Compound, Functional, Barrier height for holes going from NaF to ZnO [eV], Barrier height for electrons going from ZnO to NaF [eV]
film of NaF (100) on ZnO (10-10), r2SCAN+rVV10 with HSE06 band edges, -3.07, 3.24